Calculated properties

Within r²SCAN, Fr2Rb2CuAg3Te4 [Cm] is found to have an electron effective mass m* of 0.11 m0.
Within r²SCAN, RbIrTe₂ [No. 164] is found to have an electron effective mass m* of 0.31 m0.
Zn₂Cl₃Br [No. 25] was studied in r2SCAN+D3(BJ), where its electron effective mass m* equals 0.36 m0.
Within PBEsol, Ba₂SbAsO₆ [No. 225] is found to have an electron effective mass m* of 0.25 m0.
Within HSE06, Cs₂PdSe₂ [No. 71] is found to have an electron effective mass m* of 0.89 m0.
Within PBEsol, Ag2Hg2P2Se3S5 [P1] is found to have an electron effective mass m* of 0.19 m0.
Within N12, LiAgGa₂Se₃Te [No. 1] is found to have an electron effective mass m* of 0.14 m0.
MgZnHfO₄ [No. 74] was studied in AK13, where its electron effective mass m* equals 0.54 m0.
Al₂CO [No. 122] was studied in mBEEF, where its electron effective mass m* equals 0.38 m0.
Within HSE06+D3(BJ), BiSbSSe₂ [No. 156] is found to have an electron effective mass m* of 0.14 m0.
Mg₂Cd₂Zn₂Se₅S [No. 5] was studied in r²SCAN, where its electron effective mass m* equals 0.16 m0.
Within OFR2, Ga₂AlPAs₂ [No. 156] is found to have an electron effective mass m* of 0.09 m0.
KInRuH₆ [No. 149] was studied in r²SCAN, where its electron effective mass m* equals 0.78 m0.
CsK2Tl3I6 [Cm] was studied in AM05, where its electron effective mass m* equals 0.39 m0.
Mo₃S₃SeTe₂ [No. 8] was studied in TASK (remark: doubtful), where its electron effective mass m* equals 0.81 m0.
Zn₃Se₂Te [No. 156] was studied in LDA, where its electron effective mass m* equals 0.06 m0.